ErNd2Cs3S6 [C2/m, #12]
functional: r2SCAN+rVV10
dNN(Er–S): 2.75 angstrom
dNN(Nd–S): 2.86 angstrom
dNN(Cs–S): 3.45 angstrom

Y3Rh8Zn [R3m]
functional: r²SCAN
energy width ΔE of the hyperbolic window: 0.00 eV
mean imaginary part of the interband dielectric function from 800 to 2500 nm: 60